Calculated properties

1. Bi2Se3O10 (C2/c, No. 15): r2SCAN bulk/shear modulus ratio 1.59, longitudinal wave velocity 3.28 km/s, transverse sound velocity 1.92 km/s, Debye-averaged speed of sound 2.13 km/s, Debye temp. 257 K, minimum lattice thermal conductivity 0.65 W/m·K